1. Al2BeSe4 (No. 121): DFT-r2SCAN ε∞ (r2SCAN) 5.55
2. Al2GaSc (No. 123): DFT-r2SCAN crystallographic density Dx 4.16 g/cm^3, formation energy with respect to competing phases 0 meV atom⁻¹, atomization energy per atom 4.01 eV per atom, total DOS at the Fermi energy 0.30 per eV per atom